We ran LAK on r²SCAN geometries on an In atom (bonded to 6 O; to 5 O without the defect; 2.60 Å from the defect) at interstitial H (charge +1; as a hydroxyl; nearest metals In at 2.6 Å, In at 2.6 Å, In at 2.8 Å, Ga at 3.3 Å and In at 3.3 Å) in amorphous InGaZnO4 (remark: such values missed their lab check, which had only other elements; a learned potential made the glass) and found that its nuclear quadrupole interaction constant C_Q(¹¹⁵In) is 78 MHz.